Simulation summary

According to r2SCAN, interstitial Co in SrHfO3 (Pnma) has an E_bind (single Co interstitial) of -4.67 eV, a lattice volume expansion due to a single cobalt interstitial of 10.4 Å3 and a change in total magnetization of the cell upon insertion of one Co atom of 1 Bohr magnetons. According to PBEsol, the point defect Coᵢ in TaNb₂B₄ (No. 71) has an E_bind (single Co interstitial) of -5.70 eV, a lattice volume expansion due to a single cobalt interstitial of 18.7 Å3 and a change in total magnetization of the cell upon insertion of one Co atom of 0.00 Bohr magnetons. At the r2SCAN level, the point defect Coᵢ in ordered TiGe₁.₅Si₀.₅ (No. 20) shows an E_bind (single Co interstitial) of -1.00 eV, a lattice volume expansion due to a single cobalt interstitial of 17.0 Å3 and a change in total magnetization of the cell upon insertion of one Co atom of 0.00 Bohr magnetons. At the r2SCAN level, the point defect Coᵢ in Fe₇Ni₃ (No. 12) (remark: with one Fe atom pushed out of its site, with the framework broken) shows an E_bind (single Co interstitial) of -2.58 eV. According to r²SCAN+rVV10, interstitial Co in Ta4BTe8 (Pbam) has an E_bind (single Co interstitial) of -0.48 eV, a lattice volume expansion due to a single cobalt interstitial of 3.1 Å3 and a change in total magnetization of the cell upon insertion of one Co atom of 1.16 Bohr magnetons. At the r2SCAN level, the point defect Coᵢ in Nb₄O₅ (No. 137) (remark: may include the filling of a band) shows an E_bind (single Co interstitial) of -3.44 eV. At the r2SCAN level, the point defect Coᵢ in Co₈Ga (No. 139) (remark: with the framework broken) shows an E_bind (single Co interstitial) of -3.73 eV. According to r2SCAN, the point defect Coᵢ in orthorhombic indium molybdate has an E_bind (single Co interstitial) of -2.20 eV, a lattice volume expansion due to a single cobalt interstitial of -22.2 Å3 and a change in total magnetization of the cell upon insertion of one Co atom of 1 Bohr magnetons.